Compound, Symmetry, System, Functional, Elastic strain energy [meV/atom], Average in-plane stress (tensile positive) [GPa]
C₇Si₄Ti₃, R3m, under biaxial strain of +0.8% in the (0001) plane, SevenNet-l3i5+D3(BJ) (machine-learned potential), 1.519, 2.671
AgGa₂PSe₂, I-4m2, under biaxial strain of +0.5% in the (001) plane, MACE-MPA-0 (machine-learned potential), 0.252, 0.334
Cd₂GeN₄Si, I-42m, "(001) plane strained biaxially by +3%, remaining dimensions unchanged", PET-OMAD-S (machine-learned potential), 23.45, 9.519
Fe₂MgMnN, P4/mmm, under biaxial strain of -1% in the (001) plane, MACE-MPA-0 (machine-learned potential), 2.447, -3.549